First-principles data

r2SCAN+rVV10 run on C14H12ClIN2O3 (space group P-1, no. 2) finished: iodine electric field gradient (Vzz) = 111 ×10²¹ V/m², EFG asymmetry (I) = 0.04, absolute value of eQV_zz/h at the iodine nucleus = 1840 MHz, highest nuclear quadrupole resonance frequency of iodine = 552 MHz, chlorine electric field gradient (Vzz) = 34.5 ×10²¹ V/m², EFG asymmetry (Cl) = 0.14
r²SCAN run on La2Pd9Ag (space group P4/mmm) finished: elastic stiffness C11 = 158 GPa, elastic stiffness C12 = 108 GPa, elastic stiffness C13 = 111 GPa, elastic stiffness C33 = 163 GPa, elastic stiffness C44 = 50.4 GPa, elastic stiffness C66 = 43.0 GPa
r²SCAN run on intermetallic Cu4Au2Zn (space group I4/mmm, no. 139) finished: unscreened Drude plasma frequency ħω_p = 5.89 eV, minimum unscreened plasma energy over polarizations = 5.52 eV, LSPR quality factor −ε′/ε″ (λ = 633 nm) = 1.3, solar absorptance of an opaque sample = 24 %, T_vis of a 10 nm film = 35 %, width of the hyperbolic region = 0.00 eV
r²SCAN run on calcium scandium indium oxide (Ca2ScInO) (space group P4/mmm, no. 123) finished: absolute value of eQV_zz/h at the scandium nucleus = 12.3 MHz, highest nuclear quadrupole resonance frequency of scandium = 2.64 MHz, indium electric field gradient (Vzz) = -4.96 ×10²¹ V/m², EFG asymmetry (In) = 0.00, absolute value of eQV_zz/h at the indium nucleus = 92.7 MHz, highest nuclear quadrupole resonance frequency of indium = 15.4 MHz
r2SCAN shifted to the HSE06 gap + spin-orbit coupling run on SrSn5Se6 (space group C2/m) finished: refractive index (589 nm, 14° from c) = 4.45, refractive index n along [010] at λ = 589 nm = 4.66, index of refraction at 33° to the a-axis for a wavelength of 589 nm = 4.99
r²SCAN run on intermetallic Gd5Rh3 (space group P6_3/mcm, no. 193) finished: mean Bader effective charge QB of Gd = 1.20 e, mean Bader effective charge QB of Rh = -2.00 e
r²SCAN run on AcAsO (space group Cmcm, no. 63) finished: unscreened Drude plasma frequency ħω_p = 3.45 eV, minimum unscreened plasma energy over polarizations = 0.31 eV, lowest plasmon excitation energy = 2.09 eV, transparency window width above the plasmon energy = 0.54 eV, solar absorptance of an opaque sample = 65 %, T_vis of a 10 nm film = 89 %
r²SCAN run on ditungsten carbide (space group P-31m, no. 162) finished: W 5d partial density of states at the Fermi level per eV per W atom = 0.71, C 2p partial density of states at the Fermi level per eV per C atom = 0.13